At the DFT-PBEsol level, CuAlS2 (space group R-3m) shows an E_form of -0.73 eV per atom.